First-principles data

| Crystal | Space group | Case | Functional | Remark | Equilibrium activation energy of diffusion as an interstitial, from its most stable site (Ti-rich) [eV] | Equilibrium activation energy of diffusion as an interstitial, from its most stable site (Si-rich) [eV] |
|---|---|---|---|---|---|---|
| TiSi2 | Cmcm | dissolved Al, rich limits set by the pure elements or spontaneous vacancies, ignoring other compounds | PBEsol on r2SCAN geometries | not checked against measurements | 6.33 | 5.32 |